## RhTe [P6$_{3}$/mmc]
vdW-DF-cx results
net magnetic moment: 0.0 μB per atom

## Be$_{7}$SnTe$_{8}$ [P3m1]
GGA-PBEsol results
net magnetic moment: 0.0 μB per atom

## Li2Pt2As [C2/c]
r²SCAN results
net magnetic moment: 0.0 μB per atom

## LiCa$_{3}$Ni$_{8}$O$_{16}$ [Pm]
r²SCAN results
net magnetic moment: 0.2 μB per atom

## cubic Zr2C [Fd-3m]
r²SCAN results
net magnetic moment: 0.0 μB per atom

## SnP [Pnnm]
r²SCAN+rVV10 results
net magnetic moment: 0.0 μB per atom

## KInS$_{2}$ [R$\bar{3}$m]
r²SCAN+rVV10 results
net magnetic moment: 0.0 μB per atom

## Ni$_{2}$Be$_{3}$Si [P$\bar{3}$m1]
r²SCAN results
net magnetic moment: 0.0 μB per atom